formula, space group, case, method, remark, result
Nb2WMo, P4/mmm, -, r2SCAN+rVV10, -, D(E) averaged from about 0.2 eV below to about 0.2 eV above E_F 0.573 states/eV per atom; ⟨v_F⟩ 7.636 10⁵ m/s
AgAuIn, -, "(001)-oriented film, approximately 9 Å thick", DFT-HSE06, -, work function 4.46 eV
InSnSb, P3m1, "(11-20) surface, 6.4 Å film", DFT-r2SCAN, -, work function 3.98 eV
silicon(II) sulfide, No. 36, "freestanding sheet, 4 layers thick", HSE06+D3, -, cleaving energy 0.19 J/m²
Co2Rb2RhS4(110) surface, No. 69, film 7.4 angstroms in thickness, HISS, -, total magnetic moment per atom 0.48 Bohr magnetons per atom
rock salt plutonium selenide, -, "Ta replacing Pu, 1 of 16 replaced", DFT-HSE06, -, total magnetic moment per cell 84.75 μ_B; largest single-site spin moment (m_max) 5.169 μ_B
platinum digermanide(111) surface, No. 225, film 10.4 angstroms in thickness, DFT-HSE06, -, D(E) averaged from about 0.2 eV below to about 0.2 eV above E_F 0.329 states/eV per atom
GaGeMn6, No. 187, "Ni replacing Mn (site 2 of 2), 1 of 18 replaced", DFT-r2SCAN, "doubtful: the cells may be in different spin or electronic states, so their differences needn't come from the stated change", D(E) averaged from about 0.4 eV below to about 0.4 eV above E_F 0.540 states/eV per atom; near-E_F spin polarization 23.60 %; total magnetic moment per cell 42.42 μ_B; largest single-site spin moment (m_max) 3.556 μ_B